DFT results

- InSn2SbO8 in C2/m, no. 12: TASK calculated direct–fundamental bandgap difference (TASK) 0.00 eV
- NiPt3Si4 in P21/m, no. 11: r2SCAN ρ_calc 10.97 g/cm3, decomposition energy (negative if stable) 5 meV/atom, cohesive energy (E_coh) 5.68 eV/atom, DOS(EF) 0.25 per eV per atom
- MgZr2N3 in Immm, no. 71, spin-orbit: if heavy: phonons alone in r2SCAN, at 300 K electron-phonon resistivity ρe-ph at T = 300 K 21.80 μΩ cm, electron mean free path λ at 300 K (r2SCAN, with any SOC correction) 7.6 nm
- ZnSi2PN5 in Cm, (110) surface: r2SCAN (remark: may be polar) surface energy σ 2.10 J/m2
- NaLi3Be2F8(001) surface in Pmma, no. 51, terminated at a different atomic plane: r2SCAN (remark: may be polar) surface energy σ 2.10 J/m2
- La4Bi2Sb(310) surface in I-42d, no. 122: PBEsol surface energy σ 0.88 J/m2
- LaCuO3 in Cmce, no. 64, nonmagnetic calculation: r2SCAN+U ρ_calc 5.96 g/cm3
- Ge4Se3S in P-1, no. 2: r2SCAN+rVV10 LTC in the direction of easiest heat flow at 300 K from the phonon Boltzmann equation at the r2SCAN level 7.07 W/(m K)
- Be2SeS in Pmn21, no. 31: r2SCAN+rVV10 bulk modulus 90 GPa
- Cs2TlSc(BO3)2(101) surface in P21, no. 4: r2SCAN (remark: perhaps lowered by a distortion) surface energy σ 0.17 J/m2
- CdTe (cadmium(II) telluride) in R3m, no. 160: HSE06+D3 net spin moment 0.00 μB per atom
- NiCu3Ga4Al4 in R-3m, no. 166: r2SCAN color coordinate difference a* − b* 29